Calculated properties

ordered NaLaS₀.₅Se₁.₅ in P3m1, #156 | SevenNet-0+D3(BJ) (machine-learned potential) | ΔHf: -1.81 eV atom⁻¹
Rb2VF4 in I4/mmm | r2SCAN | ΔHf: -3.05 eV atom⁻¹
CuPdTi₆ in Pm3̄, #200 | HSE06 (remark: doubtful: it includes the strain energy of another functional's geometry) | ΔHf: -0.17 eV atom⁻¹
ZrSi in F4̄3m, #216 | r2SCAN | ΔHf: 0.34 eV atom⁻¹ [lab value: ZrSi (phase not stated): formation enthalpy -35.4 kcal/mol (298 K)]
Ga3Ge in Fm-3m | vdW-DF-cx | ΔHf: 0.05 eV atom⁻¹
Zr2N2O in C2/m | LAK (remark: doubtful: it includes the strain energy of another functional's geometry) | ΔHf: -2.34 eV atom⁻¹
AgCsO₂ in Pmmm, #47 | SevenNet-l3i5+D3(BJ) (machine-learned potential) | ΔHf: -0.61 eV atom⁻¹
ZrGeO4 in Cmmm | PBEsol | ΔHf: -2.52 eV atom⁻¹